Relaxed structures from a DFT study of the reaction Sn* + 2 Al(C2H5)3(g) → [2 Al in Sn's place, with 2 C2H5 adsorbed]* + Sn(C2H5)4(g) at a top Sn atom (originally bonded to 5 O) on bare rutile SnO2(110)

They can include metastable forms and reference structures, such as a clean host or a free molecule. Learned potentials proposed many of the starting structures, and made any amorphous part.

A slab (Al2C4H10O96Sn47), relaxed in r2SCAN+rVV10 with the first 72 atoms held:
159
Lattice="11.7086 0 0 4.0184 10.9974 0 0 0 32.5" pbc="T T F"
O 7.163 0.916 6
O 9.784 2.749 6
O 12.405 4.582 6
O 3.318 6.415 6
O 5.939 8.248 6
O 8.56 10.081 6
Sn 5.852 0 7.164
Sn 8.473 1.833 7.164
Sn 11.095 3.666 7.164
Sn 13.716 5.498 7.164
Sn 4.628 7.331 7.164
Sn 7.25 9.164 7.164
O 9.682 0.104 7.285
O 4.644 1.728 7.286
O 12.303 1.937 7.285
O 7.265 3.561 7.286
O 3.216 3.77 7.285
O 9.886 5.394 7.286
O 5.837 5.603 7.285
O 12.507 7.226 7.286
O 8.458 7.436 7.285
O 3.42 9.059 7.286
O 11.079 9.269 7.285
O 6.041 10.892 7.286
Sn 11.706 0 7.57
Sn 2.619 1.833 7.57
Sn 5.24 3.666 7.57
Sn 7.861 5.498 7.57
Sn 10.482 7.331 7.57
Sn 13.104 9.164 7.57
O 7.163 0.916 8.616
O 9.784 2.749 8.616
O 12.405 4.582 8.616
O 3.318 6.415 8.616
O 5.939 8.248 8.616
O 8.56 10.08 8.616
O 11.706 0 9.556
O 2.619 1.833 9.556
O 5.24 3.666 9.556
O 7.861 5.499 9.556
O 10.482 7.332 9.556
O 13.103 9.165 9.556
Sn 7.163 0.916 10.634
Sn 9.784 2.749 10.634
Sn 12.405 4.582 10.634
Sn 3.317 6.415 10.634
Sn 5.939 8.248 10.634
Sn 8.56 10.081 10.634
O 9.226 0.756 10.745
O 5.099 1.077 10.744
O 11.847 2.589 10.745
O 7.72 2.91 10.744
O 2.76 4.421 10.745
O 10.341 4.743 10.744
O 5.381 6.254 10.745
O 12.962 6.576 10.744
O 8.002 8.087 10.745
O 3.875 8.409 10.744
O 10.623 9.92 10.745
O 6.496 10.242 10.744
Sn 1.308 0.916 10.898
Sn 3.929 2.749 10.898
Sn 6.551 4.582 10.898
Sn 9.172 6.415 10.898
Sn 11.793 8.248 10.898
Sn 14.414 10.081 10.898
O 11.706 0 12.166
O 2.619 1.833 12.166
O 5.24 3.666 12.166
O 7.861 5.498 12.166
O 10.482 7.331 12.166
O 13.104 9.164 12.166
O 9.755 2.734 12.728
O 12.399 4.591 12.703
O 3.309 6.423 12.721
O 5.928 8.248 12.717
O 8.582 10.111 12.728
O 7.168 0.92 12.77
Sn 11.083 3.671 13.955
Sn 13.701 5.504 13.981
Sn 4.62 7.329 14.003
Sn 7.256 9.163 13.957
Sn 5.882 0.015 14.082
Sn 8.461 1.824 14.097
O 12.267 1.987 14.131
O 3.18 3.829 14.13
O 9.931 5.354 14.148
O 5.785 5.659 14.134
O 8.415 7.488 14.117
O 3.463 9.006 14.127
O 9.657 0.157 14.174
O 4.673 1.674 14.188
Sn 2.632 1.816 14.188
O 7.297 3.513 14.151
Sn 7.857 5.497 14.224
O 12.527 7.164 14.152
Sn 10.471 7.34 14.242
Sn 13.11 9.163 14.232
O 11.049 9.319 14.162
O 6.088 10.842 14.163
Sn 5.243 3.667 14.267
Sn 4.019 10.996 14.268
O 9.819 2.812 15.319
O 12.459 4.505 15.327
O 3.271 6.431 15.339
O 5.938 8.241 15.328
O 8.529 10.047 15.304
O 7.179 0.909 15.476
O 2.447 2.082 16.214
O 7.817 5.555 16.229
O 13.147 9.116 16.241
O 5.253 3.676 16.288
O 10.44 7.352 16.273
O 4.079 10.925 16.296
Al 1.431 3.542 16.608
Sn 9.873 2.852 17.312
Sn 3.208 6.378 17.328
Sn 5.877 8.205 17.314
Sn 8.523 10.075 17.282
O 5.033 1.004 17.388
O 9.335 0.903 17.484
O 11.897 2.613 17.455
O 7.863 2.984 17.496
O 2.734 4.399 17.463
O 10.493 9.885 17.523
Sn 7.206 0.951 17.617
O 5.264 6.27 17.595
Sn 9.098 6.416 17.616
O 7.93 8.142 17.626
O 3.85 8.33 17.626
Sn 11.79 8.32 17.611
O 6.494 10.159 17.581
Sn 6.569 4.581 17.713
O 10.407 4.762 17.731
Sn 14.388 10.118 17.715
Sn 1.257 0.828 17.819
Sn 4.03 2.73 17.766
O 12.965 6.54 17.84
O 2.639 1.801 18.837
Al 11.669 5.607 18.787
O 10.638 7.095 18.849
O 12.975 9.313 18.847
O 5.323 3.622 18.936
O 7.803 5.611 18.873
O 15.696 10.93 18.978
C 7.133 0.955 19.782
H 10.981 2.695 19.926
H 7.105 2.013 20.044
H 8.094 0.525 20.069
H 5.003 0.605 20.096
H 10.028 10.126 20.143
H 13.094 3.973 20.156
C 12.152 4.507 20.313
C 5.971 0.192 20.394
C 11.041 3.502 20.669
H 10.056 3.972 20.741
H 12.327 5.174 21.166
H 6.015 0.259 21.484
H 11.233 2.999 21.62

A slab (Al2C4H10O96Sn47), relaxed in r2SCAN+rVV10 with the first 72 atoms held:
159
Lattice="11.7086 0 0 4.0184 10.9974 0 0 0 32.5" pbc="T T F"
O 7.163 0.916 6
O 9.784 2.749 6
O 12.405 4.582 6
O 3.318 6.415 6
O 5.939 8.248 6
O 8.56 10.081 6
Sn 5.852 0 7.164
Sn 8.473 1.833 7.164
Sn 11.095 3.666 7.164
Sn 13.716 5.498 7.164
Sn 4.628 7.331 7.164
Sn 7.25 9.164 7.164
O 9.682 0.104 7.285
O 4.644 1.728 7.286
O 12.303 1.937 7.285
O 7.265 3.561 7.286
O 3.216 3.77 7.285
O 9.886 5.394 7.286
O 5.837 5.603 7.285
O 12.507 7.226 7.286
O 8.458 7.436 7.285
O 3.42 9.059 7.286
O 11.079 9.269 7.285
O 6.041 10.892 7.286
Sn 11.706 0 7.57
Sn 2.619 1.833 7.57
Sn 5.24 3.666 7.57
Sn 7.861 5.498 7.57
Sn 10.482 7.331 7.57
Sn 13.104 9.164 7.57
O 7.163 0.916 8.616
O 9.784 2.749 8.616
O 12.405 4.582 8.616
O 3.318 6.415 8.616
O 5.939 8.248 8.616
O 8.56 10.08 8.616
O 11.706 0 9.556
O 2.619 1.833 9.556
O 5.24 3.666 9.556
O 7.861 5.499 9.556
O 10.482 7.332 9.556
O 13.103 9.165 9.556
Sn 7.163 0.916 10.634
Sn 9.784 2.749 10.634
Sn 12.405 4.582 10.634
Sn 3.317 6.415 10.634
Sn 5.939 8.248 10.634
Sn 8.56 10.081 10.634
O 9.226 0.756 10.745
O 5.099 1.077 10.744
O 11.847 2.589 10.745
O 7.72 2.91 10.744
O 2.76 4.421 10.745
O 10.341 4.743 10.744
O 5.381 6.254 10.745
O 12.962 6.576 10.744
O 8.002 8.087 10.745
O 3.875 8.409 10.744
O 10.623 9.92 10.745
O 6.496 10.242 10.744
Sn 1.308 0.916 10.898
Sn 3.929 2.749 10.898
Sn 6.551 4.582 10.898
Sn 9.172 6.415 10.898
Sn 11.793 8.248 10.898
Sn 14.414 10.081 10.898
O 11.706 0 12.166
O 2.619 1.833 12.166
O 5.24 3.666 12.166
O 7.861 5.498 12.166
O 10.482 7.331 12.166
O 13.104 9.164 12.166
O 9.754 2.734 12.728
O 12.399 4.591 12.703
O 3.309 6.423 12.721
O 5.928 8.248 12.717
O 8.583 10.111 12.728
O 7.168 0.921 12.77
Sn 11.083 3.671 13.955
Sn 13.701 5.504 13.98
Sn 4.62 7.329 14.003
Sn 7.256 9.163 13.957
Sn 5.882 0.015 14.082
Sn 8.461 1.824 14.097
O 12.267 1.987 14.13
O 3.18 3.829 14.13
O 9.931 5.354 14.148
O 5.785 5.659 14.134
O 8.415 7.488 14.117
O 3.463 9.006 14.126
O 9.657 0.157 14.174
O 4.673 1.674 14.187
Sn 2.632 1.816 14.187
O 7.297 3.513 14.151
Sn 7.857 5.497 14.224
O 12.527 7.164 14.152
Sn 10.471 7.34 14.242
Sn 13.11 9.163 14.232
O 11.049 9.319 14.162
O 6.087 10.842 14.163
Sn 5.243 3.667 14.267
Sn 4.019 10.996 14.268
O 9.819 2.812 15.32
O 12.459 4.505 15.327
O 3.271 6.431 15.338
O 5.938 8.241 15.328
O 8.528 10.047 15.304
O 7.179 0.909 15.476
O 2.446 2.081 16.214
O 7.816 5.555 16.229
O 13.147 9.116 16.241
O 5.253 3.676 16.288
O 10.44 7.352 16.273
O 4.078 10.925 16.296
Al 1.431 3.542 16.608
Sn 9.873 2.853 17.312
Sn 3.208 6.378 17.328
Sn 5.876 8.205 17.314
Sn 8.523 10.075 17.282
O 5.033 1.004 17.387
O 9.335 0.903 17.484
O 11.897 2.613 17.455
O 7.863 2.984 17.496
O 2.734 4.399 17.463
O 10.493 9.885 17.522
Sn 7.206 0.951 17.616
O 5.264 6.27 17.595
Sn 9.097 6.416 17.616
O 7.929 8.142 17.625
O 3.85 8.33 17.626
Sn 11.79 8.32 17.611
O 6.494 10.159 17.581
Sn 6.569 4.581 17.713
O 10.407 4.763 17.727
Sn 14.388 10.118 17.715
Sn 1.257 0.828 17.819
Sn 4.031 2.73 17.766
O 12.966 6.54 17.841
O 2.639 1.8 18.837
Al 11.668 5.606 18.786
O 10.638 7.095 18.85
O 12.974 9.314 18.847
O 5.322 3.623 18.936
O 7.803 5.612 18.873
O 15.697 10.929 18.978
C 7.133 0.957 19.782
H 10.916 2.725 19.898
H 7.093 2.015 20.042
H 8.097 0.536 20.069
H 5.006 0.584 20.093
H 13.081 3.941 20.124
H 10.047 10.117 20.147
C 12.152 4.491 20.302
C 5.978 0.183 20.394
C 11.029 3.504 20.666
H 10.061 3.996 20.792
H 12.353 5.144 21.16
H 6.018 0.255 21.484
H 11.245 2.959 21.588

A slab (Al2C4H10O96Sn47), relaxed in r2SCAN+rVV10 with the first 72 atoms held:
159
Lattice="11.7086 0 0 4.0184 10.9974 0 0 0 32.5" pbc="T T F"
O 7.163 0.916 6
O 9.784 2.749 6
O 12.405 4.582 6
O 3.318 6.415 6
O 5.939 8.248 6
O 8.56 10.081 6
Sn 5.852 0 7.164
Sn 8.473 1.833 7.164
Sn 11.095 3.666 7.164
Sn 13.716 5.498 7.164
Sn 4.628 7.331 7.164
Sn 7.25 9.164 7.164
O 9.682 0.104 7.285
O 4.644 1.728 7.286
O 12.303 1.937 7.285
O 7.265 3.561 7.286
O 3.216 3.77 7.285
O 9.886 5.394 7.286
O 5.837 5.603 7.285
O 12.507 7.226 7.286
O 8.458 7.436 7.285
O 3.42 9.059 7.286
O 11.079 9.269 7.285
O 6.041 10.892 7.286
Sn 11.706 0 7.57
Sn 2.619 1.833 7.57
Sn 5.24 3.666 7.57
Sn 7.861 5.498 7.57
Sn 10.482 7.331 7.57
Sn 13.104 9.164 7.57
O 7.163 0.916 8.616
O 9.784 2.749 8.616
O 12.405 4.582 8.616
O 3.318 6.415 8.616
O 5.939 8.248 8.616
O 8.56 10.08 8.616
O 11.706 0 9.556
O 2.619 1.833 9.556
O 5.24 3.666 9.556
O 7.861 5.499 9.556
O 10.482 7.332 9.556
O 13.103 9.165 9.556
Sn 7.163 0.916 10.634
Sn 9.784 2.749 10.634
Sn 12.405 4.582 10.634
Sn 3.317 6.415 10.634
Sn 5.939 8.248 10.634
Sn 8.56 10.081 10.634
O 9.226 0.756 10.745
O 5.099 1.077 10.744
O 11.847 2.589 10.745
O 7.72 2.91 10.744
O 2.76 4.421 10.745
O 10.341 4.743 10.744
O 5.381 6.254 10.745
O 12.962 6.576 10.744
O 8.002 8.087 10.745
O 3.875 8.409 10.744
O 10.623 9.92 10.745
O 6.496 10.242 10.744
Sn 1.308 0.916 10.898
Sn 3.929 2.749 10.898
Sn 6.551 4.582 10.898
Sn 9.172 6.415 10.898
Sn 11.793 8.248 10.898
Sn 14.414 10.081 10.898
O 11.706 0 12.166
O 2.619 1.833 12.166
O 5.24 3.666 12.166
O 7.861 5.498 12.166
O 10.482 7.331 12.166
O 13.104 9.164 12.166
O 7.195 0.943 12.729
O 12.368 4.576 12.724
O 3.305 6.425 12.716
O 5.928 8.249 12.725
O 8.549 10.09 12.714
O 9.78 2.761 12.761
Sn 5.868 0.008 13.955
Sn 13.694 5.5 13.967
Sn 4.615 7.324 14.004
Sn 7.246 9.158 13.986
Sn 8.504 1.855 14.095
Sn 11.067 3.668 14.072
O 3.183 3.828 14.112
O 5.786 5.656 14.133
O 8.412 7.494 14.12
O 3.462 9.005 14.127
O 11.045 9.328 14.118
O 9.657 0.159 14.163
O 4.675 1.667 14.157
Sn 2.634 1.82 14.186
O 12.271 1.983 14.163
O 7.296 3.512 14.153
O 9.927 5.368 14.189
Sn 7.855 5.497 14.23
O 12.523 7.168 14.154
Sn 10.471 7.351 14.242
Sn 13.109 9.164 14.223
O 6.092 10.841 14.172
Sn 5.239 3.666 14.264
Sn 4.018 10.996 14.273
O 7.135 0.886 15.313
O 12.489 4.513 15.337
O 3.284 6.417 15.333
O 5.943 8.232 15.338
O 8.564 10.074 15.313
O 9.796 2.794 15.466
O 2.509 2.08 16.214
O 7.808 5.547 16.235
O 13.125 9.128 16.226
O 5.233 3.656 16.286
O 10.402 7.472 16.272
O 4.075 10.899 16.296
Al 1.45 3.53 16.604
Sn 7.192 0.926 17.297
Sn 3.224 6.37 17.331
Sn 5.901 8.195 17.321
Sn 8.549 10.063 17.291
O 9.18 0.748 17.398
O 11.949 2.579 17.424
O 5.128 1.008 17.528
O 7.702 2.856 17.464
O 2.738 4.394 17.467
Sn 9.866 2.803 17.624
O 10.513 4.822 17.635
O 5.289 6.263 17.598
Sn 9.145 6.383 17.599
O 3.876 8.321 17.616
Sn 11.815 8.323 17.615
O 6.52 10.158 17.566
Sn 6.562 4.558 17.71
O 12.963 6.556 17.686
O 7.961 8.132 17.657
O 10.551 9.971 17.658
Sn 14.386 10.083 17.705
Sn 1.258 0.825 17.806
Sn 4.028 2.745 17.794
Al 11.733 5.635 18.713
O 2.685 1.732 18.836
O 7.877 5.513 18.849
O 10.672 7.114 18.842
O 13.039 9.222 18.874
O 5.292 3.668 18.962
O 15.668 10.95 18.956
C 9.775 2.686 19.787
H 3.018 5.421 19.84
H 7.705 2.065 20.041
H 8.879 0.713 20.06
H 10.775 2.388 20.105
H 9.594 3.718 20.095
H 12.885 3.797 20.108
C 12.646 4.855 20.246
C 8.711 1.754 20.346
C 2.223 5.638 20.573
H 13.776 6.72 20.598
H 11.972 4.897 21.109
H 8.719 1.786 21.439
H 2.653 5.345 21.533

A slab (Al2C4H10O96Sn47), relaxed in r2SCAN+rVV10 with the first 72 atoms held:
159
Lattice="11.7086 0 0 4.0184 10.9974 0 0 0 32.5" pbc="T T F"
O 7.163 0.916 6
O 9.784 2.749 6
O 12.405 4.582 6
O 3.318 6.415 6
O 5.939 8.248 6
O 8.56 10.081 6
Sn 5.852 0 7.164
Sn 8.473 1.833 7.164
Sn 11.095 3.666 7.164
Sn 13.716 5.498 7.164
Sn 4.628 7.331 7.164
Sn 7.25 9.164 7.164
O 9.682 0.104 7.285
O 4.644 1.728 7.286
O 12.303 1.937 7.285
O 7.265 3.561 7.286
O 3.216 3.77 7.285
O 9.886 5.394 7.286
O 5.837 5.603 7.285
O 12.507 7.226 7.286
O 8.458 7.436 7.285
O 3.42 9.059 7.286
O 11.079 9.269 7.285
O 6.041 10.892 7.286
Sn 11.706 0 7.57
Sn 2.619 1.833 7.57
Sn 5.24 3.666 7.57
Sn 7.861 5.498 7.57
Sn 10.482 7.331 7.57
Sn 13.104 9.164 7.57
O 7.163 0.916 8.616
O 9.784 2.749 8.616
O 12.405 4.582 8.616
O 3.318 6.415 8.616
O 5.939 8.248 8.616
O 8.56 10.08 8.616
O 11.706 0 9.556
O 2.619 1.833 9.556
O 5.24 3.666 9.556
O 7.861 5.499 9.556
O 10.482 7.332 9.556
O 13.103 9.165 9.556
Sn 7.163 0.916 10.634
Sn 9.784 2.749 10.634
Sn 12.405 4.582 10.634
Sn 3.317 6.415 10.634
Sn 5.939 8.248 10.634
Sn 8.56 10.081 10.634
O 9.226 0.756 10.745
O 5.099 1.077 10.744
O 11.847 2.589 10.745
O 7.72 2.91 10.744
O 2.76 4.421 10.745
O 10.341 4.743 10.744
O 5.381 6.254 10.745
O 12.962 6.576 10.744
O 8.002 8.087 10.745
O 3.875 8.409 10.744
O 10.623 9.92 10.745
O 6.496 10.242 10.744
Sn 1.308 0.916 10.898
Sn 3.929 2.749 10.898
Sn 6.551 4.582 10.898
Sn 9.172 6.415 10.898
Sn 11.793 8.248 10.898
Sn 14.414 10.081 10.898
O 11.706 0 12.166
O 2.619 1.833 12.166
O 5.24 3.666 12.166
O 7.861 5.498 12.166
O 10.482 7.331 12.166
O 13.104 9.164 12.166
O 7.196 0.943 12.729
O 12.367 4.573 12.725
O 3.306 6.425 12.716
O 5.929 8.25 12.724
O 8.55 10.09 12.713
O 9.78 2.759 12.764
Sn 5.868 0.008 13.955
Sn 13.692 5.498 13.963
Sn 4.615 7.323 14.002
Sn 7.246 9.159 13.987
Sn 8.506 1.855 14.098
Sn 11.067 3.669 14.074
O 3.183 3.83 14.108
O 5.785 5.656 14.134
O 12.525 7.165 14.145
O 8.413 7.494 14.122
O 3.463 9.004 14.125
O 11.046 9.327 14.121
O 9.656 0.157 14.168
O 4.673 1.667 14.158
Sn 2.631 1.824 14.188
O 12.269 1.983 14.162
O 7.296 3.512 14.153
O 9.927 5.367 14.185
Sn 7.855 5.497 14.229
Sn 10.473 7.35 14.241
Sn 13.109 9.161 14.224
O 6.093 10.843 14.173
Sn 5.24 3.665 14.263
Sn 4.018 10.995 14.271
O 7.135 0.887 15.311
O 12.489 4.519 15.343
O 3.276 6.417 15.333
O 5.941 8.228 15.335
O 8.565 10.074 15.311
O 9.801 2.801 15.472
O 2.501 2.094 16.215
O 7.814 5.541 16.234
O 13.136 9.096 16.229
O 5.226 3.661 16.286
O 10.422 7.451 16.27
O 4.074 10.902 16.292
Al 1.443 3.542 16.62
Sn 7.197 0.923 17.296
Sn 3.221 6.37 17.325
Sn 5.903 8.187 17.318
Sn 8.548 10.065 17.29
O 9.186 0.746 17.373
O 5.135 1.008 17.516
O 11.955 2.585 17.453
O 7.704 2.855 17.456
O 2.734 4.396 17.495
Sn 9.868 2.803 17.634
O 5.285 6.258 17.598
Sn 9.148 6.381 17.598
O 7.964 8.129 17.643
O 3.876 8.319 17.614
Sn 11.816 8.319 17.625
O 10.553 9.968 17.643
O 6.518 10.149 17.553
Sn 6.563 4.555 17.71
O 10.527 4.826 17.69
Sn 14.386 10.083 17.702
Sn 1.26 0.818 17.798
Sn 4.03 2.741 17.796
O 12.981 6.55 17.801
O 2.714 1.681 18.822
O 7.872 5.517 18.846
Al 11.701 5.667 18.816
O 10.639 7.151 18.845
O 13.03 9.247 18.874
O 5.298 3.659 18.962
O 15.669 10.948 18.952
C 9.728 2.653 19.791
H 8.907 0.639 20.033
H 7.681 1.945 20.001
H 10.733 2.402 20.133
H 9.49 3.674 20.097
C 8.695 1.67 20.32
H 1.852 3.309 20.311
H 2.768 4.803 20.305
C 12.318 5.094 20.568
C 1.906 4.302 20.758
H 11.494 4.59 21.084
H 12.408 6.065 21.077
H 8.678 1.698 21.413
H 2.143 4.174 21.817

A slab (Al2C4H10O96Sn47), relaxed in r2SCAN+rVV10 with the first 72 atoms held:
159
Lattice="11.7086 0 0 4.0184 10.9974 0 0 0 32.5" pbc="T T F"
O 7.163 0.916 6
O 9.784 2.749 6
O 12.405 4.582 6
O 3.318 6.415 6
O 5.939 8.248 6
O 8.56 10.081 6
Sn 5.852 0 7.164
Sn 8.473 1.833 7.164
Sn 11.095 3.666 7.164
Sn 13.716 5.498 7.164
Sn 4.628 7.331 7.164
Sn 7.25 9.164 7.164
O 9.682 0.104 7.285
O 4.644 1.728 7.286
O 12.303 1.937 7.285
O 7.265 3.561 7.286
O 3.216 3.77 7.285
O 9.886 5.394 7.286
O 5.837 5.603 7.285
O 12.507 7.226 7.286
O 8.458 7.436 7.285
O 3.42 9.059 7.286
O 11.079 9.269 7.285
O 6.041 10.892 7.286
Sn 11.706 0 7.57
Sn 2.619 1.833 7.57
Sn 5.24 3.666 7.57
Sn 7.861 5.498 7.57
Sn 10.482 7.331 7.57
Sn 13.104 9.164 7.57
O 7.163 0.916 8.616
O 9.784 2.749 8.616
O 12.405 4.582 8.616
O 3.318 6.415 8.616
O 5.939 8.248 8.616
O 8.56 10.08 8.616
O 11.706 0 9.556
O 2.619 1.833 9.556
O 5.24 3.666 9.556
O 7.861 5.499 9.556
O 10.482 7.332 9.556
O 13.103 9.165 9.556
Sn 7.163 0.916 10.634
Sn 9.784 2.749 10.634
Sn 12.405 4.582 10.634
Sn 3.317 6.415 10.634
Sn 5.939 8.248 10.634
Sn 8.56 10.081 10.634
O 9.226 0.756 10.745
O 5.099 1.077 10.744
O 11.847 2.589 10.745
O 7.72 2.91 10.744
O 2.76 4.421 10.745
O 10.341 4.743 10.744
O 5.381 6.254 10.745
O 12.962 6.576 10.744
O 8.002 8.087 10.745
O 3.875 8.409 10.744
O 10.623 9.92 10.745
O 6.496 10.242 10.744
Sn 1.308 0.916 10.898
Sn 3.929 2.749 10.898
Sn 6.551 4.582 10.898
Sn 9.172 6.415 10.898
Sn 11.793 8.248 10.898
Sn 14.414 10.081 10.898
O 11.706 0 12.166
O 2.619 1.833 12.166
O 5.24 3.666 12.166
O 7.861 5.498 12.166
O 10.482 7.331 12.166
O 13.104 9.164 12.166
O 7.165 0.91 12.722
O 9.817 2.737 12.719
O 12.445 4.576 12.733
O 5.904 8.233 12.733
O 8.555 10.09 12.725
O 3.308 6.4 12.772
Sn 8.481 1.835 13.977
Sn 11.119 3.682 13.997
Sn 7.244 9.151 13.969
Sn 9.875 10.993 14.006
O 9.646 0.157 14.126
O 4.699 1.668 14.116
O 7.306 3.499 14.117
O 9.927 5.342 14.119
Sn 2.013 5.502 14.111
Sn 4.599 7.302 14.078
O 8.413 7.489 14.133
O 11.037 9.33 14.136
O 6.074 10.838 14.146
Sn 2.647 1.828 14.186
O 12.282 1.971 14.227
O 3.189 3.807 14.165
Sn 7.872 5.491 14.249
O 5.809 5.653 14.174
O 12.539 7.181 14.156
Sn 10.48 7.329 14.25
O 3.451 9.003 14.158
Sn 15.717 10.977 14.19
Sn 5.25 3.667 14.252
Sn 13.097 9.159 14.255
O 7.184 0.917 15.344
O 9.775 2.751 15.316
O 5.941 8.304 15.325
O 12.375 4.56 15.352
O 8.537 10.098 15.353
O 3.316 6.4 15.48
O 2.744 1.729 16.207
O 15.676 10.991 16.226
O 5.268 3.602 16.269
O 7.92 5.423 16.261
O 10.427 7.413 16.253
O 13.107 9.207 16.274
Al 12.38 4.622 17.144
Sn 7.225 0.9 17.329
Sn 1.166 1.17 17.29
Sn 9.769 2.891 17.293
Sn 5.957 8.187 17.296
Sn 8.645 10.029 17.341
O 12.843 6.376 17.422
O 11.809 2.803 17.476
O 2.503 4.264 17.471
O 10.492 4.757 17.531
O 5.399 6.285 17.479
O 7.979 8.112 17.528
O 7.753 2.841 17.641
Sn 3.223 6.287 17.614
O 3.995 8.431 17.586
O 10.667 9.975 17.62
O 9.304 0.858 17.661
O 5.148 1.01 17.65
Sn 3.902 2.767 17.676
Sn 6.539 4.593 17.704
Sn 9.221 6.386 17.703
Sn 11.85 8.156 17.687
Sn 14.456 10.043 17.701
O 6.579 10.168 17.841
O 0.295 0.061 18.837
O 2.514 1.588 18.827
O 5.161 3.698 18.876
O 7.902 5.452 18.87
O 10.441 7.425 18.883
O 13.183 9.103 18.878
Al 6.02 10.965 19.458
C 3.27 6.348 19.784
H 8.528 9.161 19.891
H 4.244 5.934 20.046
H 3.235 7.411 20.021
H 2.148 4.526 20.17
H 12.863 5.996 20.156
H 8.828 10.891 20.248
C 2.129 5.586 20.432
C 8.378 9.964 20.626
C 6.888 10.15 20.983
H 6.449 9.19 21.27
H 2.211 5.653 21.521
H 8.983 9.66 21.483
H 6.796 10.794 21.862

A slab (Al2C4H10O96Sn47), relaxed in r2SCAN+rVV10 with the first 72 atoms held:
159
Lattice="11.7086 0 0 4.0184 10.9974 0 0 0 32.5" pbc="T T F"
O 7.163 0.916 6
O 9.784 2.749 6
O 12.405 4.582 6
O 3.318 6.415 6
O 5.939 8.248 6
O 8.56 10.081 6
Sn 5.852 0 7.164
Sn 8.473 1.833 7.164
Sn 11.095 3.666 7.164
Sn 13.716 5.498 7.164
Sn 4.628 7.331 7.164
Sn 7.25 9.164 7.164
O 9.682 0.104 7.285
O 4.644 1.728 7.286
O 12.303 1.937 7.285
O 7.265 3.561 7.286
O 3.216 3.77 7.285
O 9.886 5.394 7.286
O 5.837 5.603 7.285
O 12.507 7.226 7.286
O 8.458 7.436 7.285
O 3.42 9.059 7.286
O 11.079 9.269 7.285
O 6.041 10.892 7.286
Sn 11.706 0 7.57
Sn 2.619 1.833 7.57
Sn 5.24 3.666 7.57
Sn 7.861 5.498 7.57
Sn 10.482 7.331 7.57
Sn 13.104 9.164 7.57
O 7.163 0.916 8.616
O 9.784 2.749 8.616
O 12.405 4.582 8.616
O 3.318 6.415 8.616
O 5.939 8.248 8.616
O 8.56 10.08 8.616
O 11.706 0 9.556
O 2.619 1.833 9.556
O 5.24 3.666 9.556
O 7.861 5.499 9.556
O 10.482 7.332 9.556
O 13.103 9.165 9.556
Sn 7.163 0.916 10.634
Sn 9.784 2.749 10.634
Sn 12.405 4.582 10.634
Sn 3.317 6.415 10.634
Sn 5.939 8.248 10.634
Sn 8.56 10.081 10.634
O 9.226 0.756 10.745
O 5.099 1.077 10.744
O 11.847 2.589 10.745
O 7.72 2.91 10.744
O 2.76 4.421 10.745
O 10.341 4.743 10.744
O 5.381 6.254 10.745
O 12.962 6.576 10.744
O 8.002 8.087 10.745
O 3.875 8.409 10.744
O 10.623 9.92 10.745
O 6.496 10.242 10.744
Sn 1.308 0.916 10.898
Sn 3.929 2.749 10.898
Sn 6.551 4.582 10.898
Sn 9.172 6.415 10.898
Sn 11.793 8.248 10.898
Sn 14.414 10.081 10.898
O 11.706 0 12.166
O 2.619 1.833 12.166
O 5.24 3.666 12.166
O 7.861 5.498 12.166
O 10.482 7.331 12.166
O 13.104 9.164 12.166
O 7.166 0.926 12.716
O 9.78 2.76 12.721
O 12.397 4.59 12.703
O 3.342 6.438 12.728
O 8.525 10.07 12.727
O 5.932 8.244 12.77
Sn 8.479 1.84 14.002
Sn 11.093 3.681 13.981
Sn 13.714 5.51 13.952
Sn 9.87 10.991 13.956
O 9.646 0.171 14.138
O 12.26 1.991 14.13
O 7.3 3.502 14.127
O 3.181 3.821 14.129
O 12.529 7.17 14.147
Sn 4.64 7.34 14.099
Sn 7.225 9.142 14.078
O 11.045 9.328 14.118
O 4.675 1.666 14.163
Sn 2.63 1.816 14.188
O 9.938 5.354 14.154
Sn 7.86 5.493 14.232
O 5.795 5.645 14.173
Sn 10.479 7.346 14.244
O 8.422 7.482 14.163
O 3.454 9.013 14.152
Sn 13.107 9.167 14.226
O 6.082 10.847 14.188
Sn 5.24 3.662 14.268
Sn 15.723 10.996 14.267
O 7.169 0.915 15.326
O 9.784 2.797 15.336
O 12.461 4.506 15.328
O 3.242 6.403 15.317
O 8.602 10.096 15.303
O 5.945 8.233 15.476
O 2.445 2.081 16.214
O 7.887 5.449 16.239
O 13.064 9.218 16.231
O 5.286 3.58 16.294
O 10.48 7.381 16.277
O 15.715 10.99 16.286
Al 1.421 3.536 16.611
Sn 7.226 0.96 17.312
Sn 9.854 2.841 17.325
Sn 3.193 6.366 17.309
Sn 8.584 10.115 17.28
O 6.594 10.278 17.413
O 11.875 2.605 17.46
O 2.719 4.385 17.459
O 5.207 6.201 17.462
O 3.755 8.304 17.464
O 9.253 0.871 17.59
O 5.179 1.052 17.583
O 7.801 2.906 17.623
Sn 9.102 6.446 17.612
Sn 5.881 8.219 17.615
O 8.083 8.207 17.563
Sn 11.82 8.313 17.629
O 10.604 10.008 17.627
Sn 6.524 4.62 17.711
Sn 14.41 10.064 17.707
Sn 1.292 0.816 17.77
Sn 4.03 2.767 17.819
O 10.367 4.732 17.82
O 12.934 6.515 17.782
O 2.637 1.814 18.838
Al 11.678 5.61 18.8
O 7.764 5.665 18.846
O 10.649 7.1 18.853
O 13.026 9.256 18.875
O 4.03 10.897 18.934
O 5.308 3.679 18.977
C 5.932 8.287 19.781
H 6.89 7.831 20.032
H 5.941 9.349 20.029
H 12.473 3.593 20.142
H 2.836 4.972 20.057
H 4.771 6.497 20.183
H 3.809 8.002 20.163
C 12.401 4.669 20.336
C 4.771 7.561 20.434
C 2.058 5.2 20.793
H 13.76 6.283 20.945
H 11.671 4.773 21.149
H 4.855 7.627 21.523
H 2.387 4.74 21.728
